DFT results

With HSE06 hybrid DFT, we obtain for GeRu<sub>4</sub>Zr<sub>3</sub> (#229) a longitudinal speed of sound in a polycrystal of 6.058 km/s, a transverse speed of sound in a polycrystal of 3.353 km/s and an elastic Debye temperature of 441.1 K.

Calculations on Ca<sub>4</sub>CdSe<sub>6</sub>Sr (#12) (-2.4% isotropic strain within the (010) plane) with r2SCAN meta-GGA yield a longest distance from Se to its first shell of neighbours of 3.035 Å and a strain normal to the (010) plane of 1.858 %.

Calculations on CaLiP (#194) with GGA-PBEsol yield a volume of 18.7 Å³ per atom.

With HSE06 hybrid DFT, we obtain for AsKLi<sub>2</sub> (#166) a calculated smallest direct gap of 1.102 eV.